DFT results

compound & symmetry & system & functional & remark & result \\
\hline
clean iridium (111) surface & - & ordered monolayer of the sulfonic acid C8H18O3S (R-SO3H → RSO3* + ½ H2, R = octyl), 3.93 molecules per nm², 1 per cell & optB88-vdW on rev-vdW-DF2 geometries & not checked against measurements; a thicker slab probably binds a little more strongly & ΔE$_{rxn}$ per molecule (vs uncoated surface + gas, negative if favourable) -1.91 eV \\
amorphous In-Zn mixed oxide with a molar In-to-Zn ratio of 1:1 & - & O atom (bonded to 1 In and 3 Zn; 2.55 Å from the defect) at interstitial H (charge -1; as H on metal; nearest metals In at 1.9 Å, Zn at 2.0 Å, In at 2.2 Å, In at 3.0 Å and In at 3.4 Å) & r2SCAN & such values missed their lab check; a learned potential made the glass; usually not the lowest form at this charge; includes a lasting rearrangement of the glass & ¹⁷O quadrupolar coupling constant C_Q 1.25 MHz; quadrupolar asymmetry parameter η$_Q$ 0.81 \\
4H-SiC & - & calcium-on-silicon substitution, 4H polytype, charge +1, spin 3/2, on the quasi-cubic site of Si, about Cs symmetry, nucleus: Si with 4 C at 1.86 to 1.89 Å, 1.86 Å from the atom with the most spin, mean of 6 alike & PBEsol on HSE06 geometries & a state with opposed spins is lower; the ground state is unsure & spin density integrated over the atom's Voronoi cell 0.008 electrons \\
Sn at the coincidence interface of Ru(0001) with Ta-terminated WC-type TaN(0001) & - & one solute atom per 1.01 nm², matched at 16:13 surface cells, rotated by 13.9°, TaN strained by 2.2% and 2.2% & PBEsol & the same calculation in r2SCAN missed its lab check; an idealized interface, with no sites tried inside the TaN; the conductor would break within itself first & Rice-Wang change in work of separation per solute atom, solute on the TaN fracture surface (negative if embrittling) -1.39 eV \\
rearranged fluorinated m-HfO$_2$($\bar{1}$11) with surface F, after HF adsorption to a coverage of 6.1 nm⁻² & - & removal of one surface atom as HfF4(g), 1.31 nm² cell & r2SCAN+rVV10 & not checked against measurements; a rebuilt layer, which a real surface needn't reach; an upper bound & removal energy at the easiest site found, with any ligands taken from the surface 2.58 eV \\
Ti$_2$AlC & P6$_3$/mmc & tungsten diffusing by the vacancy mechanism, starting from W on Al's site and a vacancy of Al, whose lowest pair has W moved to Ti's site & RPBE on r2SCAN geometries & not checked against measurements; activation energies built on it missed their lab check & migration barrier within the (001) plane 1.29 eV; energy of the highest solute–vacancy exchange transition state above the lowest-energy solute–vacancy pair 1.28 eV \\
CH$_3$CH$_2$OH(ads) → CH$_3$CH$_2$O(ads) + H(ads) on Ru(0001) at a PF$_3$ precoverage of 2.9 nm⁻² & - & 1.02 nm² cell & RPBE//rev-vdW-DF2 & not checked against measurements & energy of reaction with all species adsorbed separately -0.40 eV \\
Al adatom on freestanding 1L b-Sb (buckled antimonene) & - & - & HSE06 & such sites, shapes and spins missed their lab check & total magnetic moment (spin only) in charge state -1 0.0 μB; d$_{min}$(Al–Sb) in charge state -1 2.56 Å; Bader charge of the Al atom in charge state -1 1.62 e \\
α-quartz SiO2 & P3221 & Al on Si's site next to interstitial Li, charge -1, spin 1/2, about C1 symmetry, nucleus: Si with 4 O at 1.63 to 1.70 Å and 1 Li at 2.62 Å, 2.65 Å from the atom with the most spin & HSE06 & this charge is never the stable one; the isotropic part lacks core polarization & ²⁹Si a$_{iso}$ -99.3 MHz; anisotropic ²⁹Si hyperfine constant b (A∥ = a + 2b) -13.0 MHz \\
cleavage of C$_2$H$_2$* into CHC* + H* on a δ-Ni$_2$Si(100) slab (cell axes b < a < c) terminated by Ni and pre-covered by 19.1 Si per nm² & - & 1.05 nm² cell & optB88-vdW//rev-vdW-DF2 & the same calculation in rev-vdW-DF2 missed its lab check on clean surfaces' barriers; the surface itself rearranges; only an estimate, as no saddle converged & transition-state energy relative to that on the clean surface, both referenced to the gas phase -0.28 eV \\
hydrolysis of the Si–N bond in the silicon nitride cluster model Si(OH)$_3$-NHSiH$_3$ by water in aqueous solution & - & 2 further explicit waters, in pure water, associative path & ωB97M-V/SMD//B3LYP-D4 & this method missed its lab check & Gibbs free energy of association of the separated reactants into the reactant complex at 25 °C 15.2 kJ/mol; ΔG‡(TS1) relative to separated reactants (Si–O formation + 2 H transfers, 25 °C) 93.5 kJ/mol; ΔG(separated reactants → intermediate adduct) at 25 °C 25.2 kJ/mol; Gibbs free energy of TS2 (Si–N bond cleavage) relative to the separated reactants at 25 °C 27.6 kJ/mol; G$_{rel}$ of the product complex (25 °C, reference: infinitely separated reactants) -16.2 kJ/mol \\
a-InGaZnO (In:Ga:Zn = 1:2:1) & - & In atom (bonded to 5 O; 3.64 Å from the defect) at an O vacancy holding one H (charge +1; as H on metal; the missing O was bonded to 2 Ga and 1 Zn; nearest metals Ga at 1.6 Å, Zn at 2.6 Å, Ga at 2.7 Å, Ga at 2.9 Å and Ga at 3.1 Å) & HSE06 on r2SCAN geometries & such values missed their lab check, which had only other elements; a learned potential made the glass & indium-115 quadrupolar coupling C_Q -116 MHz \\
TaN & P-6m2 & interstitial I, most stable site, I takes a site of N and pushes that atom out, I next to 4 N and 6 Ta, host N displaced off the lattice sites, I taken from I2 gas & PBEsol on rescaled r2SCAN geometries & not checked against measurements; the small cell strains the interstitial, raising its energy & solution energy E$_{sol}$ excluding zero-point energy 15.36 eV; solution energy with zero-point vibrational energy (ZPVE) evaluated at the r2SCAN level 15.40 eV \\
Y/H co-substituted polar orthorhombic ZrO$_2$, Y at 3.12% of the cation sublattice and H at 1.56% of the anion sublattice & - & stress-free, one quasi-random Zr31YO63H cell, uniform polarization reversal through the tetragonal structure & LDA & the same calculation in r2SCAN+rVV10 missed its lab check; real films switch at far lower fields & intrinsic coercive field for forward switching, from the steepest slope of the energy path 9.4 MV/cm; backward intrinsic coercive field (maximum-slope estimate from the switching path) 9.3 MV/cm \\
ring-opening step cyclo[CH(O)CHCHCHCH]* -> CHCHCHCHCHO* on the Pt(111) surface & - & - & optB88-vdW//rev-vdW-DF2 & not checked against measurements & energy of reaction with all species adsorbed separately -0.18 eV \\
amorphous Ga-Zn oxide (Ga:Zn = 1:5) & - & Zn atom (bonded to 5 O; 3.53 Å from the defect) at an O vacancy (charge 0; the missing O was bonded to 4 Zn; nearest metals Zn at 1.5 Å, Zn at 1.8 Å, Zn at 1.9 Å, Zn at 2.5 Å and Zn at 3.3 Å) & r2SCAN & such values missed their lab check; a learned potential made the glass; the sign means little, as η is near 1 & ⁶⁷Zn quadrupole coupling C_Q (eQV_zz/h) 7.6 MHz; quadrupolar asymmetry parameter η$_Q$ 0.92 \\